Computed values

Formula; Symmetry; System; Theory; a [angstrom]; b [angstrom]; c-axis length [angstrom]; Average distance from the dopant site to its 4 nearest neighbors [angstrom]; Volume change per atom [%]
Ga3 In4 N8 Sc1; Cm; Cd-for-In substitution (CdIn) (site 2 of 4), 1 in every 8 substituted; r2SCAN; 12.42; 3.380; 11.89; 2.209; 0.169